Calculated properties

parallel MoS2 bilayer whose stacking order changes from AbA BcB to AbA CaC as one layer slides over the other, 2 GPa out-of-plane compression, bottom-to-top site notation, anions capitalized / optB86b-vdW (remark: not checked against measurements; this method probably binds layers somewhat too strongly) / interlayer sliding barrier: 27.33 meV per unit cell / area-normalised energy barrier to interlayer sliding: 3.158 meV/Å²